compound, system, functional, remark, "rms width of the whole ESR spectrum from In, Ga and H hyperfine coupling [mT]", "residual In, Ga and H hyperfine-induced ESR width without the dominant nucleus (SD of the full spectrum about its centre) [mT]", normalized participation ratio of the spin density (~170-atom cell)
amorphous InGaZnO₄ (a-InGaZnO₄), "O vacancy holding one H (charge 0; as H on metal; the missing O was bonded to 1 Ga and 2 Zn; nearest metals Ga at 1.7 Å, Zn at 2.1 Å, In at 2.6 Å, Zn at 3.0 Å and Zn at 3.4 Å)", HSE06 on r2SCAN geometries, not checked against measurements; a learned potential made the glass; this form is never the stable one in HSE06, 818.8, 14.5, 0.022